substitutional N at the O site in low-density amorphous InGaZnO4 (ρ = 5.24 g/cm³), charge q = 0, N bound to two Ga atoms at 1.85 and 1.91 Å and one Zn atom at 1.92 Å | DFT (r2SCAN) (remark: a learned potential made the glass) | Bader effective charge of that N: -1.17 e
substitutional N at the O site in a-InGaZnO with In:Ga:Zn = 1:4:1, charge 0, with N bonded to Ga at 1.95 Å, Ga at 1.97 Å, Ga at 2.16 Å, Zn at 2.33 Å | DFT (r2SCAN) (remark: a learned potential made the glass) | Bader effective charge of that N: -1.25 e